Simulation summary

optB88-vdW//rev-vdW-DF2 gives the dissociation of adsorbed H2O into adsorbed OH and H on (CH3)3CN-precovered Mo(110) (2.9 (CH3)3CN per nm²) (in-plane cell area 1.75 nm²) (remark: the same calculation in rev-vdW-DF2 missed its lab check on clean surfaces' barriers) an activation barrier from the adsorbed reactant of 0.34 eV and a reverse activation barrier from the separately adsorbed products of 1.94 eV.
rev-vdW-DF2 gives the N2O* → N2* + O* step on rhodium(111) carrying 2.5 preadsorbed N,N'-dimethylacetamidinate (Me-amd) ligands per nm² (1.57 nm² cell, Me-amd: N,N'-dimethylacetamidinate) (remark: this method missed its lab check on clean surfaces' barriers) an activation barrier from the adsorbed reactant of 0.04 eV, a reverse activation barrier from the separately adsorbed products of 2.39 eV and an energy of the transition state relative to the gas-phase reactant of -0.85 eV.
optB88-vdW//rev-vdW-DF2 predicts that the reaction Ru(PhEt)(chd)* → Ru(chd)* + PhEt* on Ru(10-11) (PhEt: ethylbenzene, chd: 1,3-cyclohexadiene) (remark: the same calculation in rev-vdW-DF2 missed its lab check; an adsorbed state has a lower form, perhaps behind a barrier; the path may rise further; only an estimate, as no saddle converged) has an activation barrier from the adsorbed reactant of 0.80 eV.
optB88-vdW//rev-vdW-DF2 gives the reaction Ir(cod)(Cp)* → Ir(Cp)* + cod* on Ir(111) precovered with 5.6 NH per nm² (1.61 nm² cell, cod: 1,5-cyclooctadiene) (remark: the same calculation in rev-vdW-DF2 missed its lab check on clean surfaces' barriers; the layer has a lower arrangement that the search missed; the search may have missed a lower arrangement of the layer; DFT didn't follow the whole path) an activation barrier from the adsorbed reactant of 2.14 eV and an energy of the transition state relative to the gas-phase reactant of 0.91 eV.
optB88-vdW//rev-vdW-DF2 predicts that the reaction Ni(iPr-amd)2* → Ni(iPr-amd)* + iPr-amd* on Al/Ni-terminated NiAl(110) precovered with 8.5 H per nm² (1.64 nm² cell, iPr-amd: N,N'-diisopropylacetamidinate) (remark: the same calculation in rev-vdW-DF2 missed its lab check on clean surfaces' barriers; the barrier may be far too high, as the path may not begin at the reactant's lowest pose; the surface itself rearranges; DFT didn't follow the whole path) has an activation barrier from the adsorbed reactant of 0.52 eV.